Calculated properties

crystal  space group  functional  remark  formation energy per atom [eV/atom]  experimental value
rhombohedral ordered Sc<sub>0.6</sub>Ga<sub>0.4</sub>N  R-3m  PET-OMAD-S (machine-learned potential)  -  -1.31  -
Mg3Hg4S5Se2  R3m  PBEsol+D3  -  -0.84  -
orthorhombic B<sub>4</sub>Se<sub>4</sub>Cl<sub>3</sub>F  Amm2  DFT (LDA)  -  -0.67  -
Ti2CuAl  Pmmm  DFT (LDA)  -  -0.25  -
cubic IrCoAl<sub>2</sub>  Fm-3m  DFT (LDA)  -  -0.83  -
tetragonal MgBePb<sub>2</sub>As<sub>4</sub>  I-4  DFT-r2SCAN  -  -0.18  -
hexagonal Sc<sub>2</sub>O<sub>3</sub>  P6<sub>3</sub>/mmc  DFT-HSE06  -  -3.63  Sc2O3 (Ia-3): formation enthalpy -1908 kJ/mol
trigonal ordered PbBe<sub>2</sub>S<sub>1.5</sub>Se<sub>1.5</sub>  P3m1  PBEsol+D3(BJ)  doubtful: it includes the strain energy of another functional's geometry  -0.60  -
rhombohedral LiSiNO  R3m  rSCAN  doubtful: it includes the strain energy of another functional's geometry  -1.89  -
Hf2Mn  I4/mmm  DFT-PBEsol  -  -0.05  -
W3PN2  R32  DFT-PBEsol  -  -0.10  -
rhombohedral ordered Cd<sub>0.6</sub>Zn<sub>0.4</sub>S<sub>0.6</sub>Se<sub>0.4</sub>  R3m  DFT-r2SCAN  -  -0.84  -